amorphous Si3N4 film surface with NH2 and NH site densities of 4.3 and 4.3 nm⁻², respectively, reaction C2F3O2* + H* → CF3COOH at a full inhibitor layer of CF3COOH (bound by CF3COOH + NH2* → C2O2F3* + NH3; 3.4 per nm²), 1.16 nm² supercell / rev-vdW-DF2//r²SCAN+rVV10 (remark: r2SCAN+rVV10 missed its lab check on layers' densities and losses; its edge-sharing tetrahedra may be unusually reactive; one patch of a glass that a learned potential made; the slab has a lower form) / reaction energy with products at infinite separation 3.49 eV
InGaZnO4 with an amorphous structure, Ga atom (bonded to 4 O; 3.49 Å from the defect) at an O vacancy holding two H (charge 0; as two H on metals; the missing O was bonded to 2 Ga and 1 Zn; nearest metals Ga at 1.7 Å, Ga at 1.9 Å, Zn at 2.0 Å, Zn at 3.8 Å and In at 3.9 Å) / r²SCAN (remark: not checked against measurements; a learned potential made the glass; with the core hole its sign may differ) / Ga 1s BE shift (initial state only) vs. mean Ga BE of the defect-free film 0.18 eV / change in the atom's initial-state Ga 1s binding energy on introducing the defect -0.01 eV
gas-phase reaction GaH2(CF3) → GaH + CHF3 / ωB97M(2)//PBE0-D3(BJ) (remark: not checked against measurements) / enthalpy of reaction at 298 K 34.1 kJ/mol
SiH3SiH2 adsorbate on the Si termination of CoSi2(111) with an existing SiCl adlayer (5.4 SiCl nm⁻²), surface cell area 1.12 nm² / RPBE//rev-vdW-DF2 (remark: the same calculation in rev-vdW-DF2 missed its lab check on clean surfaces) / formation energy (reference species: SiH4(g), H2(g)) 0.26 eV
gaseous Ta(OMe), name: methoxotantalum / binary-encounter-Bethe (BEB) theory on Hartree-Fock orbitals with an ωB97M-V threshold (remark: not checked against measurements; Hartree-Fock's electronic state may differ from DFT's) / peak total electron-impact ionisation cross-section 10.2 Å² / peak position of the electron-impact ionization cross section 64 eV
polar orthorhombic (Pca21) Hf0.5Zr0.5O2 with Be on 6.25% of the cation sites and compensating vacancies on 3.12% of the O sites, stress-free, one quasi-random Hf15Zr15Be2O62 cell / r²SCAN / mean static relative permittivity at constant strain 23.9 / static relative permittivity εr along the long axis a at constant strain 19.9 / constant-strain static dielectric constant, b-axis component 24.8 / static dielectric tensor component ε33 at fixed strain, with 3 along the polar axis c 27.1
gaseous Zr(OEt)4, name: tetraethoxozirconium / ωB97M-V//ωB97X-D3(BJ) (remark: not checked against measurements) / VIE 9.49 eV / adiabatic ionization energy (AIE) 8.73 eV
Si-Ge bond breaking by OH⁻(aq) in SiGe modeled as a Si(GeH3)(OH)2-GeH3 cluster, 3 additional explicit water molecules, 1 M etchant, associative mechanism / ωB97M-V/C-PCM//B3LYP-D4 (remark: this method missed its lab check; ωB97M-V's barriers for Ge and SiGe are far above those from measured etch rates) / Δ‡G at 25 °C (greatest increase from the reactants or any preceding local minimum) 44.4 kJ/mol / common logarithm of the transition-state theory (TST) rate per bond per second in 1 molar etchant at 25 °C 5.0
pentane-2,4-dionate on the Ni(111) surface, 0.85 nm² cell, acac: acetylacetonate / rev-vdW-DF2 (remark: not checked against measurements) / adsorbate formation energy, averaged over all adsorbates at 1.2/nm², with respect to CH4(g), H2O(g) and H2(g) 4.24 eV / adsorbate formation energy, averaged over all adsorbates at 2.4/nm², with respect to CH4(g), H2O(g) and H2(g) 4.36 eV / adsorbate formation energy, averaged over all adsorbates at 3.5/nm², with respect to CH4(g), H2O(g) and H2(g) 4.74 eV / adsorbate formation energy, averaged over all adsorbates at 4.7/nm², with respect to CH4(g), H2O(g) and H2(g) 5.28 eV
bare TiN(100), surface Ti atom (bonded to 5 N, and to F of the adsorbate; level with the adsorbate-free surface's top heavy atom; Ti-N 2.03 to 2.24 Å, Ti-adsorbate F 2.03 Å; one of 2 alike) beside intact adsorbed WF6, coverage 0.86 per nm² / RPBE ΔSCF on r²SCAN+rVV10 geometries (remark: its lab check passed, but had no case like this; its calibration, in a metal, may not carry over) / titanium 2p3/2 electron binding energy below the Fermi level after calibration against a single experimental peak 455.06 eV
SrF2 (111), reaction Sr* + pyridine(g) → Sr(py)* (py = pyridine) at a top Sr atom (originally bonded to 7 F), 1.29 nm² surface cell / HSE06-D3(BJ)//r²SCAN+rVV10 (remark: not checked against measurements) / ligand uptake energy (negative = exothermic) -0.69 eV
amorphous multicomponent oxide with In, Ga and Zn cations in a mole ratio of 2:1:1, O atom (bonded to 1 Ga and 3 Zn; 3.51 Å from the defect) at an O vacancy holding one H (charge +1; as H on metal; the missing O was bonded to 1 In, 1 Ga and 1 Zn; nearest metals Zn at 1.7 Å, In at 2.1 Å, Ga at 2.5 Å, Ga at 3.0 Å and Zn at 3.6 Å) / r²SCAN (remark: such values missed their lab check; a learned potential made the glass; includes a lasting rearrangement of the glass) / NQCC C_Q for ¹⁷O 3.01 MHz / ηQ 0.64
amorphous MoO3 with 4.1 OH per nm² (a model of molybdenum's native oxide), bis(ethylcyclopentadienyl)ruthenium adsorbed, 1.46 nm² cell / HSE06-D3(BJ)//r²SCAN+rVV10 (remark: not checked against measurements; an electron probably moves on adsorption; its electronic state is in doubt; one patch of a glass that a learned potential made; the adsorbed molecule is an ion) / adsorption energy for molecular (undissociated) adsorption, negative if favourable -1.62 eV
gas-phase dissociation SnH(vinyl)⁻ → SnH⁻ + C2H3 / ωB97M-V//ωB97X-D3(BJ) (remark: not checked against measurements) / ΔE_diss(0 K) 2.70 eV
wurtzite AlN with 8.33% Gd on the cation sublattice, (0001) epitaxial film, -2% biaxial strain, alloy modeled by one Al44Gd4N48 SQS / LDA (remark: the same calculation in r2SCAN+rVV10 missed its lab check) / electronic dielectric constant in the basal plane 4.82 / high-frequency relative permittivity ε∞ along c 5.03
CaF2 in Fm-3m, interstitial Zn / HSE06 (remark: a lower state may be missing; the host's gap may be too narrow; this method missed its lab check) / transition level (2+/0) above Ev 6.17 eV / transition level (2+/0) below Ec 3.28 eV / transition level (0/2−) above Ev 8.71 eV / transition level (0/2−) below Ec 0.74 eV
hydroxylated monoclinic ZrO2(-111), with 4.5 bridging OH per nm², reaction O-H* + Ru(EtCp)2 → O-Ru(EtCp)* + EtCpH (Ru(EtCp)2 = bis(ethylcyclopentadienyl)ruthenium) at a full inhibitor layer of butanal (bound by butanal + H* → C4H9O*; 3.0 per nm²), 1.33 nm² cell / r²SCAN+rVV10 (remark: not checked against measurements; from a constrained structure, not a true saddle) / apparent barrier (transition state vs. separated reactants) 3.20 eV / activation barrier from the adsorbed state 3.92 eV / transition-state destabilization by the inhibitor (positive if raised), inhibited minus uninhibited surface at their respective best sites 2.41 eV
alpha-quartz SiO2 in P3221, No. 154, Cu–C complex (Cu_i–C_Si), charge +2, spin 1/2, about C1 symmetry, nucleus: O with 2 Si at 1.62 to 1.64 Å, 2.49 Å from the atom with the most spin / r²SCAN on HSE06 geometries (remark: in a test radical the isotropic part was over 25% off the all-electron value) / ¹⁷O isotropic hyperfine coupling constant -8.07 MHz / ¹⁷O dipolar hyperfine coupling T (A∥ = a_iso + 2T) -2.21 MHz
the reaction MoOBr3* → MoBr3* + O* on Mo(110) / rev-vdW-DF2 (remark: this method missed its lab check; a reactant or product has no intact minimum; further bonds break past the saddle) / activation energy from the adsorbed reactant 0.67 eV
wurtzite ZnO in P63mc, F on O's site next to Mg on Zn's site, charge +1, atom: Mg with 3 O at 1.93 to 1.94 Å and 1 F at 1.97 Å, part of the defect / r²SCAN ΔSCF (remark: such values missed their lab check, which had only other elements; the frozen core may make Mg's shifts 10 to 20% too large) / Mg 2p core-level binding energy shift relative to substitutional Mg on the Zn site in charge state 0 0.97 eV / initial-state contribution to the Mg 2p core-level shift relative to substitutional Mg on the Zn site in charge state 0 0.88 eV / core-hole screening contribution to the Mg 2p binding-energy shift with respect to substitutional Mg_Zn with charge 0 0.09 eV
acid dissociation [Al(C6H5O7)(H2O)3] ⇌ [Al(C6H5O7)(OH)(H2O)2]⁻ + H⁺ in water, ligand, in any protonation state: citrate / PBE0-D3(BJ)/SMD//B3LYP-D4 with no outer waters and a literature proton hydration energy (remark: the same calculation in ωB97M-V/SMD missed its lab check; the method's mean absolute error on like measurements is 4.1 log units) / pKa value at 25 °C 5.2
hexagonal close-packed Ru, Co-vacancy complex (VRu–CoRu), most stable configuration on the diffusion path / PBEsol / local magnetic moment on the solute atom 0.0 μB / ΔM_tot (defective minus pristine cell) 0.0 μB
BH2(OH2) + H⁻ channel of DEA to gaseous BH3(OH2) / B2GP-PLYP-D3(BJ)//ωB97X-D3(BJ) (remark: not checked against measurements) / minimum energy thermochemically required for the reaction at 0 K 3.80 eV
anatase (TiO2), vacancy–Al complex (VO–AlTi), most favourable atomic arrangement for each defect charge / r²SCAN (remark: the supercell may bias an open shell's anisotropy; not checked against measurements) / gradient of formation energy against tensile biaxial strain, (001) plane, charge +2, p-type limit (EF at VBM) 20 meV/% / strain sensitivity of the defect formation energy under [100] uniaxial tensile stress, signed minimum over orientations (q = +2, Fermi level at VBM) -49 meV/% / max ∂E_form/∂ε for [100] uniaxial stress, tension positive, maximum taken over orientations, charge state q = +2, εF = VBM 65 meV/%
the aqueous cleavage of the Si-O bond of Si(OH)2-O in the ring Si(OH)2O(SiH2O)2 (a cluster model of strained SiO2) by HF2⁻, 3 further explicit waters, etchant at 1 mol/L, associative path / LC-ωPBE-D3(BJ)/SMD//B3LYP-D4 (remark: this method missed its lab check) / free energy of the pre-reaction complex with respect to the isolated reactants at 25 °C 18.2 kJ/mol / ΔG of TS1 for Si-F bond formation at 25 °C with respect to the separate reactants 48.9 kJ/mol / ΔG(separated reactants → intermediate adduct) at 25 °C 33.7 kJ/mol / Gibbs energy of the Si–O cleavage/H-transfer transition state TS2 at 25 °C relative to the reactants at infinite separation 40.8 kJ/mol / relative free energy of the product complex (PC) at 25 °C, with the sum of the isolated reactants set to zero 2.3 kJ/mol
acetylacetone (enol) adsorbed on bare C54-TiSi2(001), 0.64 intact molecules per nm² / optB88-vdW (remark: not checked against measurements; the thin slab distorts; the surface is metastable, as it has a lower form) / adsorption energy E_ads (negative = exothermic) -2.41 eV
bond cleavage in isolated SnCl2(NH2)2⁻ giving SnCl2(NH2)⁻ + NH2 / ωB97M-V//ωB97X-D3(BJ) (remark: not checked against measurements) / ΔE_diss(0 K) 1.20 eV
amorphous Al2O3/amorphous SiO2 heterostructure, Si atom (bonded to 4 O at 1.59 to 1.77 Å; 3.3 Å from the defect's centre; 2.0 Å into the amorphous SiO2 from the interface) at an O vacancy (charge +2; 1.2 Å into the amorphous Al2O3 from the interface) in a stack / HSE06 ΔSCF (remark: atoms' shifts narrowly missed their lab check; one small model of the interface; includes a wider rearrangement of the stack; the frozen core made Si's shifts 12% too large in test molecules) / Si 2p core-level shift (CLS) referenced to the same atom in the defect-free cell 2.54 eV
YNi2B2 in C2/c, r2SCAN structure, axes b < c < a / LAK + Boltzmann transport with a constant mean free path (remark: the same calculation in r2SCAN missed its lab check; so anisotropic that a polycrystal's value can lie far from the mean) / 295 K Hall concentration (unsigned, from the mean Hall coefficient) 11.3 ×10²² cm⁻³ / Hall mobility μH at 295 K per nanometer of mean free path 0.347 cm2/V·s
gaseous GeH2(C2H4), name: (ethylene)dihydridogermanium / CCSD(T)//ωB97X-D3(BJ) (remark: not checked against measurements; spin-contaminated) / vertical detachment energy of the rearranged anion 1.17 eV
adlayer of NiCp on Ni/Si-terminated NiSi(111), surface cell area 1.54 nm² / optB88-vdW//rev-vdW-DF2 (remark: not checked against measurements) / average formation energy per adsorbate at a coverage of 0.6 nm⁻², relative to bulk Ni and gas-phase CH4 and H2 4.04 eV / average formation energy per adsorbate at a coverage of 1.3 nm⁻², relative to bulk Ni and gas-phase CH4 and H2 4.06 eV / average formation energy per adsorbate at a coverage of 1.9 nm⁻², relative to bulk Ni and gas-phase CH4 and H2 4.07 eV / average formation energy per adsorbate at a coverage of 2.6 nm⁻², relative to bulk Ni and gas-phase CH4 and H2 4.08 eV / average formation energy per adsorbate at a coverage of 3.2 nm⁻², relative to bulk Ni and gas-phase CH4 and H2 4.39 eV / average formation energy per adsorbate at a coverage of 3.9 nm⁻², relative to bulk Ni and gas-phase CH4 and H2 4.62 eV
a (001) superlattice of perovskite SrTiO3 and SrSnO3, 1 and 1 cation planes in turn, stress-free, space group P1, pseudocubic axes a ≤ b, single domain at 0 K and fixed strain / LDA (remark: the same calculation in r2SCAN+rVV10 missed its lab check; a very soft mode makes the permittivity uncertain normal to the layers; functionals disagree on how polar it is; the cell is polar, so this may be a frozen ferroelectric's response; its symmetry isn't settled; omits the quantum motion that keeps real SrTiO3 non-polar) / average static dielectric constant 428 / static permittivity ε⊥ perpendicular to the layers 31.9 / εa(0) 312 / static κ along the b axis 940 / static permittivity εc 31.6